First-principles data

crystal, space group, theory, result
C16H18Se2, P-1, hybrid DFT (HSE06), calculated direct band gap 3.75 eV; calculated Eg (with SOC) 3.66 eV
Co3Ge4, C2/m, DFT (r2SCAN), second-order elastic constant C46 16.5 GPa
MgTi3Zn4, Pmmm, DFT (r2SCAN), number of 3d electrons per titanium atom in filled states 3.2; occupied Ti 3d band centre relative to EF -1.48 eV; number of 3d electrons per zinc atom in filled states 9.9; occupied Zn 3d band centre relative to EF -7.48 eV
Ag2Sn3Se4, C2/m, r2SCAN+rVV10 shifted to the HSE06 gap, calculated E_onset − Eg 0.05 eV; lowest photon energy with direct absorption coefficient α_dir ≥ 10 μm⁻¹ 1.26 eV; α_direct at λ = 589 nm 49 per μm; ideal solar conversion efficiency of a 0.5 micron thick PV cell without phonon-assisted absorption 14.5 %